First-principles data

r²SCAN run on monoclinic SrAu11In in C2/m (remark: −1.93 eV on another face) finished: ΔE_ads(HCOO) at the r²SCAN level = -2.14 eV